Simulation summary

Cs2Sn2Cl3I3 in Pmmm by PET-OMAD-S+D3(BJ) (machine-learned potential) => energy of formation -1.4 eV per atom
HfNiLa$_{2}$O$_{6}$ in P4/mmm, tetragonal by PBEsol => energy of formation -2.9 eV per atom
HfNb5Ti4Si6 in Amm2 by r2SCAN (remark: doubtful: it includes the strain energy of another functional's geometry) => energy of formation -0.7 eV per atom
TaBiFeKO$_{6}$ in P4mm, tetragonal by PBE => energy of formation -1.6 eV per atom
δ′-NbN, input structure: variant 2 in space group P63/mmc by MACE-MPA-0 (machine-learned potential) => energy of formation -1.1 eV per atom [expt.: NbN (phase not stated): formation enthalpy -237.7 kJ/mol (298 K)]
NiLu$_{4}$Mg in F-43m, cubic by PBE => energy of formation -0.2 eV per atom
RuMg$_{2}$O$_{4}$ in Cmce, orthorhombic by revPBE (remark: doubtful: it includes the strain energy of another functional's geometry) => energy of formation -1.5 eV per atom
Ni$_{3}$CoTi$_{4}$Si$_{4}$ in Pm, monoclinic by SCAN (remark: doubtful: it includes the strain energy of another functional's geometry) => energy of formation -0.9 eV per atom
Hf$_{3}$Si$_{3}$N$_{8}$ in Imm2, orthorhombic by PET-OMat-S+D3(BJ) (machine-learned potential) => energy of formation -1.2 eV per atom
CuFeBC in Amm2, orthorhombic by r2SCAN (remark: not the ground state; doubtful: it includes the strain energy of another functional's geometry) => energy of formation 0.4 eV per atom
rocksalt FeO, initial symmetry I4/mmm by r2SCAN (remark: doubtful: it includes the strain energy of another functional's geometry) => energy of formation -1.3 eV per atom [expt.: formation enthalpy -63.7 kcal/mol (nominal FeO)]
GaSr$_{2}$SbO$_{6}$ in P4/mcc, tetragonal by PBEsol => energy of formation -2.3 eV per atom
AlGa$_{4}$InN$_{6}$ in P3m1, trigonal by LDA (remark: doubtful: it includes the strain energy of another functional's geometry) => energy of formation -0.8 eV per atom
CrNb$_{4}$ZrN$_{6}$ in P3m1, trigonal by PBEsol => energy of formation -1.2 eV per atom
BaCaZrTiO6 in F-43m by PBE => energy of formation -3.1 eV per atom
Co$_{3}$IrSi$_{4}$ in Pm, monoclinic by PBE => energy of formation -0.6 eV per atom
Ge$_{3}$STe$_{2}$ in P-3m1, trigonal by PBEsol (remark: doubtful: it includes the strain energy of another functional's geometry) => energy of formation -0.1 eV per atom
Zr$_{2}$SrBaO$_{6}$ in P4/mmm, tetragonal by SevenNet-l3i5 (machine-learned potential) => energy of formation -3.2 eV per atom
InGa5N6 in Cm by r2SCAN (remark: doubtful: it includes the strain energy of another functional's geometry) => energy of formation -0.5 eV per atom
KLaZr2O6 in Fm-3m by PBEsol => energy of formation -3.2 eV per atom
ordered GaP$_{0.875}$As$_{0.125}$ in R3, rhombohedral by PBEsol => energy of formation -0.3 eV per atom
Tl$_{2}$Pt$_{10}$AsP in Pmmm, orthorhombic by PET-OMAD-S (machine-learned potential) => energy of formation -0.2 eV per atom
SnSi$_{2}$CGe$_{2}$ in P3m1, trigonal by PBE (remark: doubtful: the cell's symmetry or starting geometry may have kept it from a lower structure) => energy of formation 0.5 eV per atom
YScO3 in R-3c by PBE => energy of formation -3.4 eV per atom